| Formula | Space group | System | Method | Remark | Result |
|---|---|---|---|---|---|
| NbCs2Br4I2 | I4/mmm | - | r2SCAN-L | doubtful: a missing or small moment may come from starting with too little spin, or none | electronic density of states near the Fermi level (within about 0.2 eV) 1.246 states/eV per atom |
| Al3Te2 | R-3m | - | MACE-MPA-0 (machine-learned potential) | - | cell volume per atom 24.3 Å³/atom |
| Sn2Cd3SSe4 | R3m | - | HSE06 | - | theoretical Eg^dir 1.168 eV |
| AlPt8 | I4/mmm | -3% uniaxial strain along [001] | OFR2 | - | cell volume per atom 14.8 Å³/atom |
| MnTe2 | Cmce | - | LDA | - | net magnetization 0.74 μB per atom |
| Ni5Cu3In4 | P3m1 | at 16 GPa | r²SCAN | - | electronic density of states near the Fermi level (within about 0.4 eV) 0.473 states/eV per atom |
| Au2AgSb | Pmmm | - | PBEsol | - | density ρ 12.36 g/cm³; mean distance to the closest neighbouring atom 2.725 angstrom; lattice parameter along the a axis 3.679 angstrom; unit-cell edge length b 4.179 angstrom; c-axis lattice parameter 5.451 angstrom; mean distance between the silver site and the 6 closest atoms 2.764 angstrom |
| ordered MgSe0.5Te0.5 | Cm | P3m1 order | HSE06 | - | lattice parameter along the a axis 4.392 angstrom; c-axis lattice parameter 7.132 angstrom; density ρ 3.556 g/cm³; mean distance to the closest neighbouring atom 2.631 angstrom |